At the LAK on r2SCAN geometries level, an O atom (of a hydroxyl; neighbours Ga at 1.84 Å (which has 4 O), Zn at 2.02 Å (5 O); H at 0.983 Å; 0.98 Å from the defect) at interstitial H (charge +1; as a hydroxyl; nearest metals Ga at 2.4 Å, Zn at 2.5 Å, In at 2.9 Å, Zn at 3.0 Å and Ga at 3.3 Å) in InGaZnO₄ quenched into the amorphous state at 3 K ps⁻¹ (remark: such values missed their lab check; a learned potential made the glass) shows a ¹⁷O quadrupole coupling constant (C_Q) of 7.14 MHz and a ηQ of 0.67.
According to RPBE, N diffusion along the Σ11 (113)[1-10] symmetric tilt grain boundary in bcc Mo (remark: the same calculation in r2SCAN missed its lab check) has an activation energy for migration of interstitial N along [11̄0] of 1.16 eV and an activation energy for migration of interstitial N along [332̄] of 2.98 eV.
According to HSE06-D3(BJ), the band of the O-H stretch of weakly hydrogen-bonded OH bonded to Si (the lower in wavenumber of 2 such; one mode per cell) at the reacting site before the step O-HfBr3* + NH3 → O-HfBr2(NH2)* + HBr (earlier: HfBr4 binds at O-H and loses Br as HBr) on OH-terminated α-cristobalite SiO₂(101) with 4.9 single Si-OH groups per nm² (1.6 nm² cell) has an average length of the stretching bonds of 0.966 Å.
At the r2SCAN+rVV10 on r2SCAN geometries level, the recoil ejection of GaF from the surface of GaN(101̄0) with every top-layer Ga capped by one F and every top-layer N capped by one H (kick along the outward normal to the group GaF as a whole, which has 3 Ga-N bonds to the surface and whose Ga lies 1.60 Å below the highest atom, 0.99 nm² cell at 0 K) (remark: not checked against measurements) shows an energy to remove a neutral GaF fragment to infinity without any relaxation of 7.05 eV.
At the RPBE on rescaled r2SCAN geometries level, the bound Cl–vacancy pair, with the vacancy on the N site, in Ti₂AlN (space group P6₃/mmc) (Cl next to 6 Ti) (remark: not checked against measurements) shows a vacancy trapping energy of interstitial chlorine neglecting zero-point energy (positive when trapping is favorable) of 2.14 eV and a vacancy trap binding energy for the chlorine interstitial (attraction positive, r2SCAN ZPVE included) of 2.12 eV.
According to HISS, one H₂O impurity, intact or dissociated to a hydroxyl pair, in a-In-Ga-O (In:Ga = 1:5) (Fermi level at the conduction band minimum, against water vapour) (remark: a learned potential made the glass; not checked against measurements, and a related check on crystals missed; without dispersion) has a std. dev. of E_form over void-side sites for two hydroxyls at q = 0 of 0.30 eV and a standard deviation of the formation energy over sites neighboring voids, charge state 0, undissociated of 0.23 eV.
At the r2SCAN+rVV10//rev-vdW-DF2 level, Me-amd elimination, SiH₃N(C(CH₃)(NCH₃))(CH₃)* → Me-amd* + SiH₃*, on Ni/Si-terminated NiSi(010) (b < a < c axis convention) (Me-amd: N,N'-dimethylacetamidinate) (remark: the same calculation in rev-vdW-DF2 missed its lab check; it probably has a faster way to split) shows an Ea from the adsorbed reactant of 0.41 eV and a transition-state energy referenced to the vapor-phase reactant of -2.09 eV.
According to HSE06, a sulfur dopant on an oxygen site next to a missing gallium atom in beta-Ga₂O₃ (on the Ga site with 4 O neighbours at a mean 1.84 Å and the O site with 3 Ga neighbours at a mean 1.91 Å, net spin 1 μB at charge -2 and 0 μB at charge -3) (remark: one charge is never the lowest (negative U); the host also self-traps holes; from an extrapolated curve; such barriers missed their lab check, and real ones can be far lower) has a ΔEb for hole capture, q = -3 (classical, from potential energy curves along the configuration coordinate) of 1.19 eV.